Calculated properties

Task: estimate the r2SCAN on r2SCAN+rVV10 geometries result for an N atom (in C6H16N2Ti; bonded to 2 C and Ti; one of 2 alike) of the adsorbed product of the step O-H* + O-Ti(NEtMe)3* → (O)2Ti(NEtMe)2* + HNEtMe (earlier: Ti(NEtMe)4 binds at O-H and loses NEtMe as HNEtMe) on anatase TiO2(001) hydroxylated to 4.7 terminal OH groups/nm² (adsorbed at a surface density of 0.78 × 10¹⁴ per cm²) (remark: the real surface's full reconstruction is left out; the product may have lower forms).
Answer: N Bader charge (ground state) -1.23 e, Q_Bader of N (final state, incl. core-hole charge) -1.17 e, adsorbate Bader electron gain in the core-hole state (overstates charge transfer) 0.23 and spread of initial-state N 1s binding-energy shifts over like sites (maximum minus minimum) 0.22 eV

Q: What does r2SCAN on r2SCAN+rVV10 geometries give for an N atom (in C6H16HfN2O; bonded to 2 C and Hf; N-C 1.44 to 1.45 Å, N-Hf 2.16 Å) of the adsorbed product of the step O-Hf(NEtMe)3* + O → O-HfO(NEtMe)2* + NEtMe (earlier: Hf(NEtMe)4 binds at O-H and loses NEtMe as HNEtMe) on α-cristobalite SiO2(101) with 4.9 single silanols per nm² (coverage 0.61 per nm²) (remark: the product may have lower forms; less sure, as electrons probably drifted into a level that the hole pulls down)?
A: The Q_Bader of N (final state, incl. core-hole charge) is -1.20 e, the spin magnetic moment localised on the nitrogen site with the core-level vacancy present is 0.03 μB and the adsorbate Bader electron gain in the core-hole state (overstates charge transfer) is 0.15.

Q: What does r2SCAN on r2SCAN+rVV10 geometries give for an N atom (bonded to 2 C and Hf) of intact adsorbed HfCp(NMe2)3 on clean β-Si3N4(0001) surface (adsorbed at a surface density of 0.67 × 10¹⁴ per cm²) (remark: the surface is metastable, as it has a lower form; partly dissociated, with a bond stretched by over 18%; at best metastable, as a reacted form is lower)?
A: The N Bader charge (ground state) is -1.26 e, the Q_Bader of N (final state, incl. core-hole charge) is -1.19 e and the adsorbate Bader electron gain in the core-hole state (overstates charge transfer) is 0.26.

Q: What does DFT (r2SCAN) give for N migration by the interstitial mechanism in TiSi2 (space group Cmcm) (at the highest saddle for diffusion in three dimensions, N next to 2 Si)?
A: The net Bader charge of nitrogen is -2.23 e and the volume of the N atom's Bader basin is 11.5 Å3.

Q: What does DFT (r2SCAN) give for a nitrogen self-interstitial paired with a zirconium atom occupying an aluminum lattice site in AlN (in the q = -2 charge state)?
A: The net atomic charge from Bader analysis for one N atom 1.1 Å from the center of the defect is -2.24 e, the 2-atom average of the N net atomic charge (Bader) at 1.9 Å from the defect center is -2.16 e, the 2-atom average of the Al net atomic charge (Bader) at 2.2 Å from the defect center is 2.41 e, the 2-atom average of the Al net atomic charge (Bader) at 2.3 Å from the defect center is 2.42 e, the net atomic charge from Bader analysis for one N atom 2.6 Å from the center of the defect is -2.37 e and the 2-atom average of the N net atomic charge (Bader) at 2.9 Å from the defect center is -2.25 e.

Task: estimate the r2SCAN on r2SCAN+rVV10 geometries result for an N atom (in C2H6N; bonded to 2 C, and to 2 Mo of the surface; one of 2 alike) of the adsorbed product of the step Ti(NMe2)3* → Ti(NMe2)2* + NMe2* (earlier: Ti(NMe2)4 dissociates at its bond to NMe2) on bare Mo(110) (coverage 0.89 per nm²) (remark: the product may have lower forms).
Answer: N Bader charge (ground state) -1.23 e, Q_Bader of N (final state, incl. core-hole charge) -1.20 e, adsorbate Bader electron gain in the core-hole state (overstates charge transfer) 0.61 and spread of initial-state N 1s binding-energy shifts over like sites (maximum minus minimum) 0.06 eV

Task: estimate the DFT (r2SCAN) result for a scandium atom occupying a silicon lattice site paired with a nitrogen atom occupying a carbon lattice site in 4H-CSi (4H polytype, charge 0, on the C site with 4 Si at 1.88 to 1.90 Å and the Si site with 4 C at 1.88 to 1.89 Å, atom: N with 3 Si at 1.83 Å and 1 Sc at 2.11 Å, part of the defect).
Answer: net Bader charge on N in the ground state -2.26 e

Task: estimate the DFT (r2SCAN) result for Be on B's site next to interstitial H in BN (space group F-43m) (charge 0, atom: N with 1 H at 1.02 Å and 3 B at 1.56 to 1.57 Å, 1.0 Å from the defect).
Answer: net Bader charge on N in the ground state -1.90 e and change in N Bader charge relative to the perfect crystal 0.29 e